First-principles data

| formula | symmetry | system | theory | conduction band minimum below the vacuum level [eV] |
|---|---|---|---|---|
| Ga3Al2P4Sb | Cm | (010) surface, 7.9 Å film | MS1 | 4.04 |